coincidence interface of Ir(111) with Ti(0001), 16:13 surface cells in registry, relative rotation 13.9°, titanium strained by 2.7% and 2.7% | DFT-PBEsol (remark: not checked against measurements; an idealized interface; the interface's composition is only metastable) | Wcl inside Ir (interfacial Ir layer stays attached) 3.85 J m⁻²